{"compound": "Ge", "system": "Zn migration by the interstitial mechanism, diamond-cubic, charge +2", "method": "DFT-r2SCAN", "three-dimensional diffusion barrier [eV]": 0.18}